First-principles data

Task: estimate the r2SCAN+rVV10 result for the ligand transfer F* + HI → I* + HF, which hands I to a top Si atom (originally bonded to 3 O and 1 F) on alpha-cristobalite SiO₂ (101) surface bearing 4.9 F per square nanometre (periodic surface cell, 1.63 nm² in area).
Answer: net Bader charge on the reacting Si atom at the saddle point 3.21 e, net Bader charge on the reacting F atom at the saddle point -0.79 e, net Bader charge on the reacting H atom at the saddle point 0.55 e and net Bader charge on the reacting I atom at the saddle point -0.43 e